Computed values

r2SCAN predicts that F on C's site next to Sc on Si's site in 4H-SiC (P63mc) (in its lowest form at each charge) (remark: not checked against measurements) has a lowest principal elastic dipole moment at charge +1 and EF = Ev (positive sign: defect expands the lattice) of 10.3 eV, a middle principal elastic dipole moment at charge +1, Fermi level at VBM (sign convention: positive expands the crystal) of 15.3 eV and a most positive principal value of the elastic dipole tensor for charge state +1, Fermi level pinned at the VBM (positive for an expansive defect) of 22.8 eV. r²SCAN + one-dimensional multiphonon theory with HSE06 coupling gives silver on the indium site in bixbyite In₂O₃ (Ia-3, cubic) (In site with O coordination number 6 and average bond distance 2.18 Å, supercell moment 0 μB for charge +2, 1 μB for charge +1) (remark: the carrier changes its orbital on the way; from an extrapolated curve; other routes probably dominate; depends on where the coupling is taken; such values missed their lab check badly, and real capture can be far faster) a σn (direct multiphonon, 300 K, q = +2) of 8.7e-17 cm². LDA gives polar orthorhombic (Pca21) HfO₂ with Eu on 18.8% of the cation sites and compensating vacancies on 4.69% of the O sites (zero stress, single Hf₂₆Eu₆O₆₁ SQS, single domain, axis 1 ∥ long axis, axis 3 ∥ P (fluorite reference)) (remark: not checked against measurements; the polar phase is strongly distorted; a more distorted form of the stress-free polar phase is lower) a piezoelectric charge constant d31 of 2.1 pm/V, a piezoelectric charge constant d32 of -2.2 pm/V, a piezoelectric charge constant d15 of 3.7 pm/V and a piezoelectric charge constant d24 of 7.7 pm/V. DD-r²SCAN + one-dimensional multiphonon theory with HSE06 coupling predicts that S on O's site next to a vacancy of O in wurtzite ZnO (P63mc) (net spin 0 μB at charge +2 and 1 μB at charge +1, in a metastable form at charge +1) (remark: one charge is never the lowest (negative U); such values missed their lab check badly, and real capture can be far faster) has a hole-capture cross section of the +1 charge state at 300 K, direct multiphonon process of 6.3e-23 cm². RPBE//r²SCAN+rVV10 gives the etch step (*Si)2(*SiH)SiH + Br(g) → (*Si)2(*SiH)Si• + HBr(g) (Br• taking H) on H/Si(100)-(2×1) with H-Si-Si-H dimers (A_cell = 1.18 nm²) (remark: not checked against measurements; the product is barely a minimum) a desorption energy E_des of the volatile product of 0.05 eV. HSE06 ΔSCF on r²SCAN geometries predicts that a Zn atom (neighbours O at 1.98, 1.98, 2.00 and 2.04 Å; nearest metal In at 3.10 Å; 2.34 Å from the defect) at interstitial H (charge +1; as a hydroxyl; nearest metals Zn at 2.3 Å, Zn at 2.3 Å, In at 2.5 Å, In at 2.6 Å and In at 2.7 Å) in amorphous In-Zn-O with In:Zn = 5:1 (remark: not checked against measurements; a learned potential made the glass; without the cell's charged background, about 0.2 eV higher per unit of positive charge) has a Zn 2p core-level binding energy shift relative to the Zn average in the defect-free film of 0.45 eV. one-shot HSE06 on r²SCAN+rVV10 orbitals and geometries predicts that a freestanding (110)-oriented film of TiO₂ in the α-PbO₂ structure (Pbcn, 4 cation layers thick) (indexing cell 4.5 Å × 5.5 Å × 4.9 Å, H₂O uptake of 2 per 35 Å² per side) (remark: the same calculation in r2SCAN+rVV10 missed its lab check) has a surface energy (mean of both faces, relative to the crystal and free H2O at 0 K) of -0.11 J m⁻² and a binding energy per adsorbed H₂O relative to the pristine film (negative for favorable binding) of -1.205 eV. PBEsol ΔSCF on r²SCAN+rVV10 geometries predicts that an F atom (bonded to B, and to Zr of the surface; one of 2 alike) of intact adsorbed BF3 on clean (-111)-oriented monoclinic ZrO₂ surface (coverage 0.75 × 10¹⁴ cm⁻²) (remark: not checked against measurements) has a ΔBE(F 1s) vs. F bonded to B in BF₃(g) of -3.65 eV. r²SCAN+rVV10//rev-vdW-DF2 predicts that CH₃CH(CH₃)OH* → CH₃CH(CH₂)OH* + H* on Ir(111) with 2.5 Me-amd per nm² (1.61 nm² cell, Me-amd: N,N'-dimethylacetamidinate) (remark: the same calculation in rev-vdW-DF2 missed its lab check on clean surfaces' barriers) has an activation energy from the adsorbed reactant of 0.96 eV. LAK on r²SCAN geometries predicts that an H atom (neighbours Zn at 1.66 Å (which has 3 O), In at 1.82 Å (4 O); nearest O at 2.37 and 2.72 Å) at an O vacancy with one H 3.4 Å away (charge -1; as H on metal; the missing O was bonded to 3 In and 1 Zn; the metals nearest to the vacant site are Ga at 1.6 Å, In at 1.7 Å, In at 2.4 Å, Zn at 3.0 Å and In at 3.6 Å) in amorphous In-Ga-Zn oxide (In:Ga:Zn = 2:1:1) (remark: such values missed their lab check, which had only other elements; a learned potential made the glass; metals trap two of the electrons, and in HSE06 such forms are almost never as stable as charge +1) has a C_Q(²H) of 0.064 MHz and an asymmetry ηQ of the quadrupole coupling tensor of 0.45. HSE06 predicts that a defect pair of barium on the hafnium site and an interstitial lithium atom in monoclinic HfO₂ (charge 0, spin 1/2, about C1 symmetry, nucleus: Hf with 7 O at 1.96 to 2.30 Å, 2.3 Å from the atom with the most spin) (remark: this charge is never the stable one; the isotropic part lacks core polarization) has a ¹⁷⁷Hf principal hyperfine coupling constant (smallest in magnitude) of -15.5 MHz, a ¹⁷⁷Hf principal hyperfine coupling constant (middle by magnitude) of -16.5 MHz and a hafnium-177 hyperfine interaction tensor eigenvalue farthest from zero of -18.1 MHz. PBEsol on HSE06 geometries gives a defect pair of aluminum on the silicon site and phosphorus on the silicon site in hafnon (HfSiO₄) (charge +1, spin 1/2, about Cs symmetry, nucleus: Al with 4 O at 1.70 to 1.81 Å, part of the defect, 1.81 Å from the atom with the most spin) (remark: the isotropic part lacks core polarization) an isotropic ²⁷Al HFCC of -18.2 MHz and a b(²⁷Al) = (A∥ − A_iso)/2 of 0.78 MHz. PBEsol on rescaled r²SCAN geometries gives one carbon atom introduced into the amorphous Mo₂C structure (one supercell, lowest-energy site, neighbors Mo 2.06, Mo 2.09, Mo 2.11, Mo 2.13, Mo 2.13, Mo 2.23 Å, no zero-point energy) (remark: not checked against measurements; a learned potential made the glass) an Es at the most stable site per atom (diamond reference) of -0.59 eV. rev-vdW-DF2//r²SCAN+rVV10 predicts that the reaction La* + 3 Cl* + 2 H2O(g) → La vacancy + LaCl(OH)2(g) + 2 HCl(g) at a top La atom (originally bonded to 8 Cl) on LaCl₃(10-10) (1.96 nm² slab cell) (remark: r2SCAN+rVV10 missed its lab check on which materials etch) has an overall reaction energy per removed atom of 5.56 eV. RPBE ΔSCF on r²SCAN+rVV10 geometries gives an N atom (in C2H6N; bonded to 2 C, and to 2 Cu of the surface; one of 2 alike) of the adsorbed product of the step Ti(NMe2)3* → Ti(NMe2)2* + NMe2* (earlier: Ti(NMe2)4 dissociates at its bond to NMe2) on clean Cu(111) (coverage 1.14 × 10¹⁴ cm⁻²) (remark: its lab check passed, but had no case like this; the product may have lower forms) a N 1s core-level binding energy (CLBE, Fermi-level reference, aligned to one measured peak) of 397.80 eV. rev-vdW-DF2 gives AlI₃ adsorbed on I-precovered (5.7 nm⁻²) Al-terminated Al₃Ta(110) (slab cell with a surface area of 1.4 nm²) (remark: the layer rearranges into a higher form than its reference, and a lower one may exist; an adsorbed state may be short-lived) a q_Bader(ads) of -0.64 e, a work function shift upon adsorption of 0.09 eV and a harmonic ν_max of the adsorbate of 287 cm⁻¹.